formula & case & functional & shorter of the two new Ge-O bond lengths in the product [Å] & new Ge–O bond length in the final state, longer of the two [Å] \\
\hline
H-terminated Ge(111) (one H per surface Ge atom) & etch step (*Ge)3GeH + N2O(g) → (*Ge)2GeH-O-*Ge + N2(g) (N2O inserting O into the Ge-Ge back bond), lateral cell size: 1.25 nm² & r²SCAN+rVV10 & 1.77 & 1.80 \\